Computed values

DFT-r2SCAN predicts that La2CoGe (No. 11) has an imaginary dielectric function ε2 (interband only) at 0.5 eV of 26, an imaginary dielectric function ε2 (interband only) at 0.75 eV of 30, an imaginary dielectric function ε2 (interband only) at 1 eV of 24, an imaginary dielectric function ε2 (interband only) at 1.25 eV of 24, an imaginary dielectric function ε2 (interband only) at 1.5 eV of 23 and an imaginary dielectric function ε2 (interband only) at 2 eV of 17.
r²SCAN+rVV10 predicts that CaLaSb4 (No. 65) has an imaginary dielectric function ε2 (interband only) at 3 eV of 8.8 and an imaginary dielectric function ε2 (interband only) at 5 eV of 6.2.
DFT-r2SCAN gives Pd5Pt2Zn4 (No. 12) an imaginary dielectric function ε2 (interband only) at 0.5 eV of 69, an imaginary dielectric function ε2 (interband only) at 0.75 eV of 41, an imaginary dielectric function ε2 (interband only) at 1 eV of 34, an imaginary dielectric function ε2 (interband only) at 1.25 eV of 29, an imaginary dielectric function ε2 (interband only) at 1.5 eV of 24 and an imaginary dielectric function ε2 (interband only) at 2 eV of 17.
DFT-r2SCAN gives Ca2Y (No. 164) an imaginary dielectric function ε2 (interband only) at 0.5 eV of 62, an imaginary dielectric function ε2 (interband only) at 0.75 eV of 37, an imaginary dielectric function ε2 (interband only) at 1 eV of 27, an imaginary dielectric function ε2 (interband only) at 1.25 eV of 19, an imaginary dielectric function ε2 (interband only) at 1.5 eV of 16 and an imaginary dielectric function ε2 (interband only) at 2 eV of 8.0.
DFT-r2SCAN predicts that ScGe (scandium monogermanide) (No. 62) has an imaginary dielectric function ε2 (interband only) at 0.5 eV of 16, an imaginary dielectric function ε2 (interband only) at 0.75 eV of 29, an imaginary dielectric function ε2 (interband only) at 1 eV of 31, an imaginary dielectric function ε2 (interband only) at 1.25 eV of 16, an imaginary dielectric function ε2 (interband only) at 1.5 eV of 13 and an imaginary dielectric function ε2 (interband only) at 2 eV of 14.
DFT-r2SCAN gives NiRu4Ir4 (No. 139) an imaginary dielectric function ε2 (interband only) at 3 eV of 22 and an imaginary dielectric function ε2 (interband only) at 5 eV of 5.8.
DFT-r2SCAN gives La2Ni4CuSb3 (P-4m2) an imaginary dielectric function ε2 (interband only) at 0.5 eV of 74, an imaginary dielectric function ε2 (interband only) at 0.75 eV of 33, an imaginary dielectric function ε2 (interband only) at 1 eV of 25, an imaginary dielectric function ε2 (interband only) at 1.25 eV of 20, an imaginary dielectric function ε2 (interband only) at 1.5 eV of 17 and an imaginary dielectric function ε2 (interband only) at 2 eV of 14.
DFT-r2SCAN predicts that URh5Zn2 (I4/mmm) has an imaginary dielectric function ε2 (interband only) at 0.5 eV of 62, an imaginary dielectric function ε2 (interband only) at 0.75 eV of 57, an imaginary dielectric function ε2 (interband only) at 1 eV of 45, an imaginary dielectric function ε2 (interband only) at 1.25 eV of 40, an imaginary dielectric function ε2 (interband only) at 1.5 eV of 39 and an imaginary dielectric function ε2 (interband only) at 2 eV of 35.
DFT-r2SCAN gives Ag3Sc2SnSe6 (C2/m) an imaginary dielectric function ε2 (interband only) at 3 eV of 9.0 and an imaginary dielectric function ε2 (interband only) at 5 eV of 9.4.
DFT-r2SCAN predicts that Sc2MgPt9 (No. 123) has an imaginary dielectric function ε2 (interband only) at 0.5 eV of 42, an imaginary dielectric function ε2 (interband only) at 0.75 eV of 30, an imaginary dielectric function ε2 (interband only) at 1 eV of 24, an imaginary dielectric function ε2 (interband only) at 1.25 eV of 24, an imaginary dielectric function ε2 (interband only) at 1.5 eV of 22 and an imaginary dielectric function ε2 (interband only) at 2 eV of 27.
DFT-r2SCAN predicts that MgHfPdAu (F-43m) has an imaginary dielectric function ε2 (interband only) at 0.5 eV of 114, an imaginary dielectric function ε2 (interband only) at 0.75 eV of 40, an imaginary dielectric function ε2 (interband only) at 1 eV of 18, an imaginary dielectric function ε2 (interband only) at 1.25 eV of 9.5, an imaginary dielectric function ε2 (interband only) at 1.5 eV of 7.2 and an imaginary dielectric function ε2 (interband only) at 2 eV of 5.8.
DFT-r2SCAN gives Mg9In2Bi (No. 123) an imaginary dielectric function ε2 (interband only) at 3 eV of 8.3 and an imaginary dielectric function ε2 (interband only) at 5 eV of 1.7.
DFT-r2SCAN gives Ti4Au2CN (P-3m1) an imaginary dielectric function ε2 (interband only) at 3 eV of 13 and an imaginary dielectric function ε2 (interband only) at 5 eV of 10.
DFT-r2SCAN gives ScZr2Ni4Si4 (No. 71) an imaginary dielectric function ε2 (interband only) at 3 eV of 15 and an imaginary dielectric function ε2 (interband only) at 5 eV of 11.
DFT-r2SCAN predicts that Y5Pd4Ag (P4/mmm) has an imaginary dielectric function ε2 (interband only) at 3 eV of 4.9 and an imaginary dielectric function ε2 (interband only) at 5 eV of 10.
DFT-r2SCAN gives ScZr5Ru4 (P4/mmm) an imaginary dielectric function ε2 (interband only) at 3 eV of 18 and an imaginary dielectric function ε2 (interband only) at 5 eV of 13.